First-principles data

compound, symmetry, system, theory, result, experimental value
RbUO3, Pm-3m, -, r2SCAN+rVV10, density 7.66 g/cm³; energy above competing phases -65 meV/atom; cohesive energy 6.29 eV/atom, -
cubic Ca6SnO8, Fm-3m, -, DFT (r2SCAN), density 3.75 g/cm³; energy above competing phases 14 meV/atom; cohesive energy 5.54 eV/atom, -
tetragonal Cu3Mn3O8, P4_32_12, -, r2SCAN+U, density 5.61 g/cm³; energy above competing phases 9 meV/atom, -
orthorhombic V3N2, Pmn2_1, -, DFT (PBEsol), density 6.32 g/cm³; energy above competing phases 83 meV/atom; states at Fermi level 0.67 per eV per atom, -
monoclinic SrSiN2, P2_1/c, -, DFT (r2SCAN), density 4.33 g/cm³; energy above competing phases -90 meV/atom; cohesive energy 5.40 eV/atom, -
WC-type HfN, -, -, DFT (r2SCAN), density 13.35 g/cm³; energy above competing phases 392 meV/atom; cohesive energy 7.10 eV/atom; states at Fermi level 0.06 per eV per atom, "HfN (Fm-3m): cohesive energy 371 kcal/mol; HfN (NaCl type, Fm-3m): density 13.6 g/cm³"
orthorhombic ScPt2Si, Cmcm, -, DFT (r2SCAN), density 12.11 g/cm³; energy above competing phases -4 meV/atom; cohesive energy 6.23 eV/atom; states at Fermi level 0.25 per eV per atom, -
orthorhombic BiF3, -, NM calculation, r2SCAN+rVV10, density 8.35 g/cm³; cohesive energy 3.97 eV/atom, "BiF3 (phase not stated): density 8.25 g/cm³ (293 K), cohesive energy 3.47 eV per atom (heats of formation)"